First-principles data

Na3Sr3Zn3BiAs2 in Imm2 / r2SCAN+D4 / mixing energy relative to NaSrZnBi and NaSrZnAs in the F4̄3m structure -7.067 meV atom⁻¹
orthorhombic Na₃Sr₃Zn₃Bi₂As in Imm2 / optPBE-vdW (remark: doubtful: it includes the strain energy of another functional's geometry) / mixing energy relative to NaSrZnBi and NaSrZnAs in the F4̄3m structure -3.394 meV atom⁻¹